| Formula | Space group | Case | Theory | Remark | Result |
|---|---|---|---|---|---|
| the gas-phase dissociation acac⁺ (rearranged) → CH3C(O)CHCO⁺ + CH3 | - | parent molecule: the neutral radical of the acetylacetonato ligand | ωB97M-V//ωB97X-D3(BJ) | not checked against measurements | energy of dissociation at 0 K 2.42 eV |
| reaction MoF* → Mo* + F* on Mo(321) precovered with 5.4 F per nm² | - | 1.11 nm² surface supercell | RPBE//rev-vdW-DF2 | - | ETS(covered) − ETS(clean), both relative to the gas phase 1.25 eV |
| isolated slab with 3 metal-atom layers built from bulk Fm-3m ZrO₂ in the (111) orientation | - | both faces clean, not allowed to lower its symmetry | one-shot HSE06 on r²SCAN+rVV10 orbitals and geometries | not checked against measurements; keeps its phase only while its symmetry is held; the k-mesh can miss a band edge | mean IE of the two faces 7.91 eV; electron affinity averaged over both surfaces 2.55 eV; theoretical band gap (counting any surface states) 5.37 eV |
| Rh₂Si (111) | Pnma, #62 | outer planes as cut: Rh/Rh/Rh/Rh at depths of 0.0/0.2/0.4/0.5 Å, axes: 5.5 × 3.9 × 7.4 Å | RPBE//rev-vdW-DF2 | not checked against measurements | work function Φ 4.36 eV |
| gas-phase fragmentation [HfH₂F₂]⁺ (rearranged structure) → [HfHF₂]⁺ + H | - | - | ωB97M-V//ωB97X-D3(BJ) | not checked against measurements | energy of dissociation at 0 K 1.70 eV |
| La₃MgBi₅ | P6₃/mcm, #193 | r2SCAN-optimized geometry | r²SCAN + Boltzmann transport with a constant mean free path | this method missed its lab check; without dispersion, so weakly bound layers or chains may lie too far apart; a component's sign depends on the scattering that is assumed; the bands' parts of the mean Hall coefficient nearly cancel, so unequal scattering could change even its sign | 295 K ordinary Hall coeff. (low field, B along a, − for electrons, + for holes) -2.63 ×10⁻¹⁰ m³/C; ordinary weak-field Hall coefficient at 295 K with the field along the c axis (negative for electron-like carriers) 15.1 ×10⁻¹⁰ m³/C; direction-averaged ordinary low-field Hall coefficient RH at 295 K (negative for electrons) 3.27 ×10⁻¹⁰ m³/C |
| pseudomorphic Pd on Rh(100) | - | 2 monolayers | r²SCAN+rVV10 | - | work function (WF) 5.17 eV; shortest interfacial bond length to substrate Rh 2.72 Å; Bader atomic charge averaged over the first layer -0.01 e; layer-resolved Hirshfeld spin moment per atom of the top layer, absolute value 0.00 μB; εd − EF (top layer) -1.85 eV |
| zircon-type HfSiO₄ | - | vacancy–vacancy defect pair (V_O–V_Hf), lowest-energy configuration for each charge state | DFT (r2SCAN) | the supercell may bias an open shell's anisotropy; not checked against measurements | lowest principal value of the elastic dipole tensor for q = -3, EF = E_VBM (positive = expansive) 7.7 eV; second-largest principal value of the elastic dipole tensor Pij at q = -3 with the Fermi level at the valence band edge (positive sign for expansion) 11.3 eV; highest principal component of the elastic dipole tensor, P_max (charge state -3, Fermi level at the valence band maximum, positive for expansion of the host) 19.8 eV |
| dissociation of CH₂C(C)N* into CH₂CC* and N* on Si-terminated hexagonal MoSi₂(101̄1) | - | - | RPBE//rev-vdW-DF2 | - | reaction barrier measured from the adsorbed reactant 1.50 eV |
| amorphous InGaZnO₄ cooled from the melt at 3 K/ps | - | In atom (bonded to 6 O; 3.90 Å from the defect) at an O vacancy holding one H (charge +1; as H on metal; the missing O was bonded to 1 In, 1 Ga and 2 Zn; nearest metals Zn at 1.7 Å, Zn at 1.8 Å, Ga at 2.1 Å, In at 3.0 Å and Zn at 3.2 Å) | DFT (r2SCAN) | such values missed their lab check, which had only other elements; a learned potential made the glass; includes a lasting rearrangement of the glass | quadrupole coupling constant C_Q of ¹¹⁵In -215 MHz; electric-field-gradient (EFG) asymmetry η 0.58 |
| pristine W(110) | - | tetrakis(dimethylamido)hafnium adsorbed on a full inhibitor layer of 3-hexyne (bound by hexyne → C6H9* + ½ H2; 3.4 per nm²), 1.48 nm² surface unit cell | r²SCAN+rVV10 | not checked against measurements | molecular E_ads, negative for exothermic adsorption -0.74 eV |
| Ce-alloyed polar Pca2₁ Hf₀.₅Zr₀.₅O₂ with Ce on 6.25% of cation sites | - | film constrained in plane to the (001) net of the polar phase, biaxially strained by -1%, own lowest-energy orientation, alloy modeled by one Hf₁₅Zr₁₅Ce₂O₆₄ SQS | DFT-PBEsol | not checked against measurements | smallest of the three pseudocubic lattice parameters 5.011 Å; bpc (apc ≤ bpc ≤ cpc) 5.120 Å; max(apc, bpc, cpc) 5.208 Å |
| [Zn(C₃H₄N₂)₂(H₂O)₄]2+ cation in aqueous media | - | octahedral, singlet, ligand bound by 2 ring N, protonated at ring N ×2; ligand, in any protonation state: pyrazole | B3LYP-D4/C-PCM with 12 explicit outer waters | - | average Zn–N(ring) bond length 2.127 Å; ⟨r(Zn–OH2)⟩ 2.175 Å; number of solute–outer water hydrogen bonds with the solute as donor 10; number of H-bonds accepted from outer-shell waters 3 |
| H/Ge(100)-(2×1) at one H per dimer atom | - | reaction Ge-H* + BCl3 → Ge-Cl* + BHCl2, 1.28 nm² periodic slab, gas held at 10 Pa | transition-state theory on optB88-vdW//r²SCAN+rVV10 | r2SCAN+rVV10 missed its lab check on sticking probabilities | kB T² d ln k/dT for the reaction from the adsorbed state at 250 °C 0.38 eV; log10 of the first-order rate constant for reaction of the adsorbed species, in s⁻¹, at 250 °C 9.0; common logarithm of the rate coefficient for the reverse process (per second) at 250 °C 8.3; log10 of the reactive sticking probability at 250 °C -4.4 |
| gaseous bis(hexafluoroacetylacetonato)palladium (Pd(hfac)2) | - | O atom (bonded to C and Pd; one of 4 alike), isolated, in vacuum | PBEsol ΔSCF on r²SCAN+rVV10 geometries | its lab check passed, but lacked some of these elements | EB(O 1s) (E_vac = 0, calibrated to one experimental line) 539.04 eV; O 1s chemical shift referenced to the oxygen atom bonded to 2 H in the free H₂O molecule -0.86 eV |
| bare RuAl(110) | - | C atom (bonded to H, 2 C and Ru; one of 4 alike) of intact adsorbed (benzene)(1,3-cyclohexadiene)ruthenium, coverage 1.00 per nm² | r²SCAN ΔSCF on r²SCAN+rVV10 geometries | its lab check passed, but had no case like this; partly dissociated, with a bond stretched by over 18%; at best metastable, as a reacted form is lower | binding energy of the C 1s photoemission line (zero at the Fermi level, calibrated using one measured line) 284.35 eV |
| gaseous HfCl3(OH)⁻ | - | doublet, anion of: trichloro(hydroxo)hafnium | ωB97X-D3(BJ) | - | maximum Cl-Hf-O angle 144 deg |
| gas-phase dissociative ionization e⁻ + Al(iPr)Cl2 → Al(iPr)Cl + Cl⁺ + 2 e⁻ | - | - | ωB97M-V//ωB97X-D3(BJ) | not checked against measurements | 0 K thermochemical threshold energy 18.11 eV |
| two-dimensional WSe₂ monolayer | - | recoil ejection of Se from the surface, 1.51 nm² slab at 0 K, outermost Se launched along the outward normal, 3 bonds to substrate W | r²SCAN molecular dynamics | not checked against measurements | estimated outward kinetic energy Ek retained by the selenium atom after ejection by a recoil of 6.259 eV 0.19 eV; estimated outward kinetic energy Ek retained by the selenium atom after ejection by a recoil of 8.449 eV 2.47 eV |
| alpha-quartz GeO₂ | P3₁21, #152 | sodium interstitial defect (Naᵢ) | DD-RSH-CAM | a lower state may be missing; this method missed its lab check on levels | FWHM at room temperature of the luminescence from hole capture by a centre of charge 0 0.98 eV |
| amorphous In-Zn-O with In:Zn = 1:3 | - | Zn atom (bonded to 4 O; 3.71 Å from the defect) at an O vacancy holding one H (charge -1; as H on metal; the missing O was bonded to 2 In and 2 Zn; nearest metals Zn at 1.8 Å, In at 2.0 Å, In at 2.3 Å, Zn at 2.4 Å and Zn at 3.3 Å) | DFT (r2SCAN) | not checked against measurements; a learned potential made the glass; it may ionize in a larger cell; metals trap two of the electrons, and in HSE06 such forms are almost never as stable as charge +1; without the cell's charged background, about 0.2 eV higher per unit of positive charge; with the core hole its sign may differ | initial-state Zn 1s core-level binding energy shift relative to the Zn average in the defect-free film 0.34 eV; initial-state Zn 1s core-level shift (CLS) from the same atom's binding energy in the pristine structure 0.08 eV |
| gas-phase oxygen atom transfer reaction CrO₂Cl₂ + CO → CrOCl₂ + CO₂ | - | - | PBE0-D3(BJ)//ωB97X-D3(BJ) | the same calculation in ωB97M-V missed its lab check on transition metals' reaction enthalpies | enthalpy of reaction at 298 K -226.8 kJ/mol |
| F⁻ + ReF₅⁺ ion-pair channel of gas-phase ReF₆ under electron impact | - | - | CCSD(T)//ωB97X-D3(BJ) | not checked against measurements; some of this molecule's thresholds have a large triples correction | 0 K thermochemical threshold energy 10.93 eV |
| polar o-Hf₀.₅Zr₀.₅O₂ with 6.25% of the cations replaced by Al and 1.56% of the O sites left vacant as compensation | - | (001) film, in-plane biaxial strain -3%, a single quasi-random Hf₁₅Zr₁₅Al₂O₆₃ configuration | DFT (r2SCAN) | not checked against measurements | orientationally averaged static dielectric constant, clamped cell 23.2; through-thickness static dielectric constant at fixed strain 28.1; mean optical dielectric constant 4.80; static dielectric tensor component ε11 at fixed strain, with 1 along the long axis a 19.4; clamped static relative permittivity along b 22.3; static dielectric tensor component ε33 at fixed strain, with 3 along the polar axis c 28.1 |